compound  symmetry  system  method  defect formation enthalpy ΔH_f [eV]
hcp Re  P63/mmc  neutral Re vacancy, Re-rich  r2SCAN  3.31
Mg3TiNi2  Fd-3m  neutral Mg vacancy, Mg-rich  r2SCAN  2.01
Ni2Zn3Si  Fd-3m, cubic  neutral zinc monovacancy (V_Zn), Zn-rich limit  r2SCAN  1.19
LuHCl  R-3m, rhombohedral  neutral chlorine monovacancy (V_Cl), Cl-rich limit  r2SCAN+rVV10  4.41